First-principles data

* gas-phase reaction Li(OMe) → Li + OMe: ωB97M-V//PBE0-D3(BJ) (remark: not checked against measurements) ΔH<sub>diss</sub>(298 K) of the bond 372.9 kJ mol⁻¹, ΔG (298 K, 1 bar) 337 kJ mol⁻¹, ΔG (500 K, 1 bar) 312 kJ mol⁻¹, ΔG (700 K, 1 bar) 287 kJ mol⁻¹
* SiC (space group F-43m), inclusion of four hexagonally stacked layers on (111), both faces together, repeated every 55 Å: HSE06 on r²SCAN geometries (remark: not checked against measurements) calculated reference band gap, defect-free bulk 2.226 eV
* InGaZnO<sub>4</sub> quenched into the amorphous state at 3 K ps⁻¹, O atom (neighbours Zn at 1.94 Å (which has 5 O), Zn at 2.01 Å (4 O), In at 2.13 Å (5 O), Zn at 2.14 Å (4 O); 2.44 Å from the defect) at interstitial H (charge -1; as H on metal; nearest metals Zn at 1.6 Å, Zn at 1.7 Å, Ga at 2.7 Å, In at 2.9 Å and In at 3.3 Å): LAK ΔSCF on r²SCAN geometries (remark: not checked against measurements; a learned potential made the glass; usually not the lowest form at this charge; without the cell's charged background, about 0.2 eV higher per unit of positive charge) O 1s BE shift vs. mean O BE of the defect-free film -0.84 eV
* Ce_Hf defect at the head-to-tail 90° (011) domain wall in Pca21 HfO<sub>2</sub>, b↔c twin, operation (a,c,b), charge state 0, defect at (0, 0, 0) in the nonpolar parent cell, one defect per 74 Å² of domain wall: r²SCAN on r²SCAN+rVV10 geometries (remark: not checked against measurements) defect energy offset between the two domains, magnitude 0.000 eV
* gaseous Si(nPr)Cl2, name: dichloro(propyl)silicon: PBE0-D3(BJ)//ωB97X-D3(BJ) (remark: not checked against measurements) ionization energy without geometry relaxation 8.22 eV, adiabatic ionisation energy 7.04 eV, vertical electron affinity EA_v 1.18 eV, vertical detachment energy (VDE) of the anion 2.78 eV
* Ti-site-substituted SrTiO<sub>3</sub> in the perovskite structure (1 Hf per 4 f.u.), biaxially strained (110) film, ε = 0%, space group P1: r²SCAN+rVV10 (remark: not checked against measurements; for one orientation of the dopants) maximum displacement of oxygen atoms from their ideal sites 0.35 Å
* baddeleyite-type hafnia, point defect F<sub>O</sub>, charge +1, on the O site with 3 Hf at 2.04 to 2.14 Å, atom: Hf with 6 O at 2.04 to 2.22 Å and 1 F at 2.18 Å, 2.2 Å from the defect: r2SCAN ground-state q<sub>Bader</sub>(Hf) 2.67 e, defect-induced change in the Bader charge on hafnium 0.02 e
* wurtzite ZnO with 16.7% Li and 16.7% In on the cation sublattice, fully relaxed, single Zn<sub>32</sub>Li<sub>8</sub>In<sub>8</sub>O<sub>48</sub> SQS: r²SCAN+rVV10 volumetric mass density 5.537 g/cm3, effective polar phonon wavenumber perpendicular to c 362 1/cm, effective polar-mode frequency along the c-axis 304 1/cm